Simulation summary

Crystal & Symmetry & Case & Theory & Remark & ¹⁷⁷Hf Fermi contact hyperfine interaction [MHz] & Axial part (A∥ − A$_{iso}$)/2 of the ¹⁷⁷Hf hyperfine tensor [MHz] \\
\hline
hafnium oxide & Pca2$_{1}$ & Sr$_{\mathrm{Hf}}$-V$_{\mathrm{O}}$, charge +1, spin 1/2, on the O site with 3 Hf at a mean 2.10 Å, about C1 symmetry, nucleus: Hf with 7 O at 2.07 to 2.23 Å, 2.07 Å from the atom with the most spin & HSE06 & this charge is never the stable one; the electron may be partly the host's own; the isotropic part lacks core polarization & -12.7 & -0.69 \\
HZO & Pc & Mg$_{\mathrm{Hf}}$-Si$_{\mathrm{Hf}}$, polar orthorhombic phase, Hf and Zr in alternate (001) planes, charge -1, spin 1/2, about C1 symmetry, nucleus: Hf with 7 O at 2.08 to 2.22 Å, 3.51 Å from the atom with the most spin & DD-PBE0 on HSE06 geometries & this charge is never the stable one; the isotropic part lacks core polarization & -7.06 & 0.19 \\
wurtzite AlN & P63mc & B on Al's site next to Hf on Al's site, charge 0, spin 1/2, about C1 symmetry, nucleus: Hf with 5 N at 2.06 to 2.82 Å, part of the defect and with the most spin & DD-PBE0 on HSE06 geometries & hardly checked against measurements for such a metal; the orbital term is left out, and may be large; the isotropic part lacks core polarization & 58.8 & 11.6 \\